4H-SiC (space group #186), complex formed by vanadium at the Si position and As at the Si position, 4H polytype, charge +1, spin 1/2, on the hexagonal site of Si and the quasi-cubic site of Si, about Cs symmetry, nucleus: As with 4 C at 1.91 to 1.93 Å, part of the defect, 3.17 Å from the atom with the most spin by DD-PBE0 on HSE06 geometries (remark: the isotropic part lacks core polarization) => ⁷⁵As isotropic hyperfine coupling constant a_iso 150 MHz, ⁷⁵As dipolar hyperfine coupling A_dip (A∥ = A_iso + 2A_dip) 6.94 MHz
zinc-blende GaAs (space group F-43m), Te on As's site next to a vacancy of Ga, charge 0, spin 1, about C3v symmetry, nucleus: As with 4 Ga at 2.45 to 2.48 Å, 4.12 Å from the atom with the most spin, mean of 6 alike by DD-PBE0 on HSE06 geometries (remark: the ground state is unsure; probably depends on the cell's size; the isotropic part lacks core polarization) => ⁷⁵As isotropic hyperfine coupling constant a_iso 4.37 MHz, ⁷⁵As dipolar hyperfine coupling A_dip (A∥ = A_iso + 2A_dip) 8.50 MHz